[r2SCAN] Ta5MoPt10 (Immm): average DOS within approximately ±0.4 eV of the Fermi level = 0.569 states/eV per atom, Mo3Pt5–Ta3Pt5 mixing energy (Cmmm endmembers as reference) = -60.33 meV/atom